formula & symmetry & system & method & result \\
\hline
CdZnSb$_2$ & P2$_1$/c & - & AMSET without the carriers' screening of phonons (r2SCAN's bands fitted to HSE06's, with spin-orbit coupling) & ratio of POP to total scattering rate for holes in the pristine crystal at T = 600 K 95 %; p-type power factor anisotropy at 600 K (AMSET, best-axis peak over worst-axis value at the same doping) 2.1; peak thermoelectric power factor (PF) for holes along the most favorable axis calculated with AMSET at 600 K 39.0 μW/(cm K²); electrical conductivity σ computed with AMSET for 10¹⁹ cm⁻³ hole doping at 600 K 231 S/cm; hole mobility at p = 10¹⁹ cm⁻³ and 600 K (AMSET) 144 cm²/Vs \\
Sr$_2$HgAs$_2$ & Cmc2$_1$ & - & AMSET without the carriers' screening of phonons (r2SCAN's bands fitted to HSE06's, with spin-orbit coupling) & ratio of POP to total scattering rate for holes in the pristine crystal at T = 600 K 96 %; p-type power factor anisotropy at 600 K (AMSET, best-axis peak over worst-axis value at the same doping) 2.2; peak thermoelectric power factor (PF) for holes along the most favorable axis calculated with AMSET at 600 K 11.6 μW/(cm K²); electrical conductivity σ computed with AMSET for 10¹⁹ cm⁻³ hole doping at 600 K 34 S/cm; hole mobility at p = 10¹⁹ cm⁻³ and 600 K (AMSET) 21 cm²/Vs \\
InGe2SbTe6 & R3 & temperature: 600, bands: hse06, carriers: holes, doping: 19 & AMSET without the carriers' screening of phonons (r2SCAN's bands fitted to HSE06's, with spin-orbit coupling) & ratio of POP to total scattering rate for holes in the pristine crystal at T = 600 K 87 %; hole POP scattering rate at 600 K (undoped crystal) 161.2 per ps; electrical conductivity σ computed with AMSET for 10¹⁹ cm⁻³ hole doping at 600 K 15 S/cm; Seebeck coefficient calculated with AMSET at 600 K and a hole concentration of 10¹⁹ cm⁻³ 474 μV K⁻¹ \\
Ag3Cu3P2S8 & P1 & - & AMSET without the carriers' screening of phonons (r2SCAN's bands fitted to HSE06's, with spin-orbit coupling) & ratio of POP to total scattering rate for holes in the pristine crystal at T = 600 K 93 %; p-type power factor anisotropy at 600 K (AMSET, best-axis peak over worst-axis value at the same doping) 1.8; peak thermoelectric power factor (PF) for holes along the most favorable axis calculated with AMSET at 600 K 8.3 μW/(cm K²); electrical conductivity σ computed with AMSET for 10¹⁹ cm⁻³ hole doping at 600 K 18 S/cm; hole mobility at p = 10¹⁹ cm⁻³ and 600 K (AMSET) 11 cm²/Vs \\
BiGa2Ge4SbTe12 & P1 & temperature: 600, bands: hse06, carriers: holes, doping: 19 & AMSET without the carriers' screening of phonons (r2SCAN's bands fitted to HSE06's, with spin-orbit coupling) & ratio of POP to total scattering rate for holes in the pristine crystal at T = 600 K 84 %; hole POP scattering rate at 600 K (undoped crystal) 178.7 per ps; electrical conductivity σ computed with AMSET for 10¹⁹ cm⁻³ hole doping at 600 K 8 S/cm; Seebeck coefficient calculated with AMSET at 600 K and a hole concentration of 10¹⁹ cm⁻³ 497 μV K⁻¹ \\
HgInAlSe$_4$ & I$\bar{4}$ & - & AMSET without the carriers' screening of phonons (r2SCAN's bands fitted to HSE06's, with spin-orbit coupling) & ratio of POP to total scattering rate for holes in the pristine crystal at T = 600 K 95 %; p-type power factor anisotropy at 600 K (AMSET, best-axis peak over worst-axis value at the same doping) 2.0; peak thermoelectric power factor (PF) for holes along the most favorable axis calculated with AMSET at 600 K 6.7 μW/(cm K²); electrical conductivity σ computed with AMSET for 10¹⁹ cm⁻³ hole doping at 600 K 13 S/cm; hole mobility at p = 10¹⁹ cm⁻³ and 600 K (AMSET) 8 cm²/Vs \\
In2GaAlSiTe4 & P1 & temperature: 600, bands: hse06, carriers: holes, doping: 19 & AMSET without the carriers' screening of phonons (r2SCAN's bands fitted to HSE06's, with spin-orbit coupling) & ratio of POP to total scattering rate for holes in the pristine crystal at T = 600 K 92 %; hole POP scattering rate at 600 K (undoped crystal) 71.0 per ps; electrical conductivity σ computed with AMSET for 10¹⁹ cm⁻³ hole doping at 600 K 58 S/cm; Seebeck coefficient calculated with AMSET at 600 K and a hole concentration of 10¹⁹ cm⁻³ 348 μV K⁻¹ \\
marcasite-type RuP2 & Pnnm & - & AMSET without the carriers' screening of phonons (r2SCAN's bands fitted to HSE06's, with spin-orbit coupling) & ratio of POP to total scattering rate for holes in the pristine crystal at T = 600 K 96 %; p-type power factor anisotropy at 600 K (AMSET, best-axis peak over worst-axis value at the same doping) 1.8; peak thermoelectric power factor (PF) for holes along the most favorable axis calculated with AMSET at 600 K 92.8 μW/(cm K²); electrical conductivity σ computed with AMSET for 10¹⁹ cm⁻³ hole doping at 600 K 216 S/cm; hole mobility at p = 10¹⁹ cm⁻³ and 600 K (AMSET) 135 cm²/Vs \\
CuAu-ordered copper indium disulfide & P$\bar{4}$m2 & - & AMSET without the carriers' screening of phonons (r2SCAN's bands fitted to HSE06's, with spin-orbit coupling) & ratio of POP to total scattering rate for holes in the pristine crystal at T = 600 K 94 %; p-type power factor anisotropy at 600 K (AMSET, best-axis peak over worst-axis value at the same doping) 1.3; peak thermoelectric power factor (PF) for holes along the most favorable axis calculated with AMSET at 600 K 33.3 μW/(cm K²); electrical conductivity σ computed with AMSET for 10¹⁹ cm⁻³ hole doping at 600 K 22 S/cm; hole mobility at p = 10¹⁹ cm⁻³ and 600 K (AMSET) 14 cm²/Vs \\
MgCd$_4$Te$_5$ & I$\bar{4}$m2 & - & AMSET without the carriers' screening of phonons (r2SCAN's bands fitted to HSE06's, with spin-orbit coupling) & ratio of POP to total scattering rate for holes in the pristine crystal at T = 600 K 95 %; p-type power factor anisotropy at 600 K (AMSET, best-axis peak over worst-axis value at the same doping) 4.3; peak thermoelectric power factor (PF) for holes along the most favorable axis calculated with AMSET at 600 K 10.2 μW/(cm K²); electrical conductivity σ computed with AMSET for 10¹⁹ cm⁻³ hole doping at 600 K 22 S/cm; hole mobility at p = 10¹⁹ cm⁻³ and 600 K (AMSET) 14 cm²/Vs \\
SnGeTe$_2$ & R3m & temperature: 600, bands: hse06, carriers: holes, doping: 19 & AMSET without the carriers' screening of phonons (r2SCAN's bands fitted to HSE06's, with spin-orbit coupling) & ratio of POP to total scattering rate for holes in the pristine crystal at T = 600 K 69 %; hole POP scattering rate at 600 K (undoped crystal) 52.1 per ps; electrical conductivity σ computed with AMSET for 10¹⁹ cm⁻³ hole doping at 600 K 138 S/cm; Seebeck coefficient calculated with AMSET at 600 K and a hole concentration of 10¹⁹ cm⁻³ 318 μV K⁻¹ \\
Ag2HgSiTe4 & Pc & - & AMSET without the carriers' screening of phonons (r2SCAN's bands fitted to HSE06's, with spin-orbit coupling) & ratio of POP to total scattering rate for holes in the pristine crystal at T = 600 K 96 %; p-type power factor anisotropy at 600 K (AMSET, best-axis peak over worst-axis value at the same doping) 1.3; peak thermoelectric power factor (PF) for holes along the most favorable axis calculated with AMSET at 600 K 10.2 μW/(cm K²); electrical conductivity σ computed with AMSET for 10¹⁹ cm⁻³ hole doping at 600 K 30 S/cm; hole mobility at p = 10¹⁹ cm⁻³ and 600 K (AMSET) 19 cm²/Vs \\